Ir(CH₃CH(CH₂)CH₃)(CO)₃* on Al–Ir-terminated IrAl(110)
functional: rev-vdW-DF2
shortest bond from adsorbate Ir to surface Al: 2.42 Å
shortest bond from adsorbate Ir to surface Ir: 2.85 Å
shortest bond from adsorbate C to surface Ir: 1.89 Å
longest Ir-C bond length within the adsorbate: 2.44 Å
longest C-C bond length within the adsorbate: 1.53 Å
C-H bond length within the adsorbate: 1.15 Å